DFT results

Within r2SCAN+rVV10, nonpolar orthorhombic Pbcn HfO₂ co-doped with 12.5% Sc on the cation sublattice and 6.25% F on the anion sublattice (zero stress, one Hf₂₈Sc₄O₆₀F₄ special quasirandom structure (SQS)) is found to have an effective coordination number of Sc of 5.9, a mean bond length of Sc of 2.090 Å, an effective coordination number of Hf of 5.8, a mean bond length of Hf of 2.077 Å, an effective coordination number of O of 2.9 and a mean bond length of O of 2.074 Å. Silicon replacing gallium (Si_Ga) in gallium arsenide (GaAs) was studied in HSE06 + a hydrogenic model with r2SCAN's band mass (remark: spin-orbit coupling matters here, and is left out; not converged with the cell's size; this method missed its lab check), where its transition level above valence band (+1/0) equals 1.36 eV and its transition level below conduction band (+1/0) equals 0.00 eV. Experiment gives GaAs (F-43m) a defect level below the conduction band of 5.8 meV (for Si, donor) and a defect level below the conduction band of 5.8 meV (for Si, shallow donor). Within DD-r2SCAN, substitutional indium (In_C) in cubic diamond (carbon) (ground-state configuration in each charge state) is found to have a transition level above valence band (+1/0) of 0.87 eV, a pressure coefficient of the transition level's height above the valence band (+1/0) of 2 meV/GPa and a pressure coefficient of the transition level's depth below the conduction band (+1/0) of 4 meV/GPa. Within r2SCAN-D4/SMD//B3LYP-D4, H₃PO₄-mediated Si–N bond breaking with H₃O⁺ participation in the Si(NHSiH₃)₂(OH)-NHSiH₃ cluster model of SiN_x in aqueous media (3 more waters included explicitly, 1 mol dm⁻³ etchant with its components already associated, proceeds associatively, not by the lowest path found) (remark: this method missed its lab check; ωB97M-V's Si-N barriers are far below those from measured etch rates) is found to have a Gibbs energy barrier at 25 °C (largest rise from the reactants or any minimum reached first) of 38.3 kJ/mol. Within RPBE, a trivalent carbon defect bonded to three silicon atoms near the interface of SiO₂ on the polar faces of 4H-SiC (0.8 Å into the 4H-SiC from interface 2, the C face, (000-1), of 4H-SiC against SiO2, total charge 0, reaction: C• + H2 → C-H + H) (remark: one path at one site in one model; the products have a lower arrangement; the same calculation in HSE06 missed its lab check) is found to have a reverse barrier of 0.06 eV and a reaction energy (final less initial state) of -0.04 eV. the gas-phase dissociative electron attachment e⁻ + AlMe2(nBu) → AlMe2 + nBu⁻ was studied in B2GP-PLYP-D3(BJ)//ωB97X-D3(BJ) (remark: not checked against measurements), where its thermochemical threshold energy at 0 K equals 3.39 eV. RuO4 adsorbed on (111)-oriented TiN terminated by a full monolayer of NH instead of the next plane of nitrogen (0.93 nm² supercell) was studied in transition-state theory on r2SCAN+rVV10 (remark: not checked against measurements; a structure isn't fully relaxed; includes a rearrangement of the surface), where its Arrhenius activation energy of molecular desorption (250 °C) equals 2.69 eV, its log10 of the prefactor of molecular desorption in s⁻¹ (250 °C) equals 16.4, its log10 of the rate constant of molecular desorption in s⁻¹ (150 °C) equals -15.6, its log10 of the rate constant of molecular desorption in s⁻¹ (250 °C) equals -9.5, its log10 of the rate constant of molecular desorption in s⁻¹ (350 °C) equals -5.4 and its log10 of the rate constant of molecular desorption in s⁻¹ (450 °C) equals -2.4. Within HSE06, tungsten replacing carbon (W_C) in 3C-silicon carbide (space group F4̄3m) (net charge +2, off-centre W in the optimised geometry) (remark: from a small supercell, whose images affect the defect strongly) is found to have an on-site force constant of W (softest direction) of 18.3 eV/Å², an on-site force constant of W (intermediate direction) of 37.5 eV/Å² and an on-site force constant of W (stiffest direction) of 37.5 eV/Å². Within r2SCAN+rVV10, the AlCl₃ adsorption complex on clean Nb(110) (molecular adsorption, coverage 0.81 nm⁻²) (remark: at best metastable, as a reacted form is lower in r2SCAN+rVV10) is found to have a shortest bond from adsorbate Al to surface Nb of 2.73 Å, a shortest bond from adsorbate Cl to surface Nb of 2.76 Å and a largest change in Al-Cl bond length on adsorption of 0.156 Å. Within ωB97X-D3(BJ), gaseous Hf(NEt2)2⁻ (doublet, anion of: bis(diethylamido)hafnium) (remark: more diffuse functions might bind the anion more) is found to have a Hf-N distance (center to ligand) of 2.119 Å and a N-Hf-N angle of 128 degrees. Within a collision-limit estimate on ωB97M(2)//PBE0-D3(BJ), the gas-phase reaction CoCp(chd) → Co(chd) + Cp (chd: 1,3-cyclohexadiene) (remark: not checked against measurements; far from the other functionals; a ground state's spin is unsure) is found to have a log10 of an upper bound on the high-pressure rate constant in s⁻¹ (200 °C) of -48.1, a log10 of an upper bound on the high-pressure rate constant in s⁻¹ (300 °C) of -36.0 and a log10 of an upper bound on the high-pressure rate constant in s⁻¹ (400 °C) of -27.5. V_Ta-V_Si divacancy in ditantalum silicide (Ta₂Si) (space group I4/mcm) was studied in PBEsol (remark: the same calculation in r2SCAN missed its lab check on diffusion in compounds), where its migration barrier (in the basal plane) equals 1.31 eV, its activation energy of diffusion, formation plus migration (in the basal plane, stoichiometric crystal at 300 °C) equals 6.52 eV, its migration barrier (along c) equals 0.66 eV and its activation energy of diffusion, formation plus migration (along c, stoichiometric crystal at 300 °C) equals 5.86 eV.